HgTlCl, (100) film, about 9 Å thick (on the ordered crystal's own axes), with F for the outermost Cl | HISS | ionization potential: 4.83 eV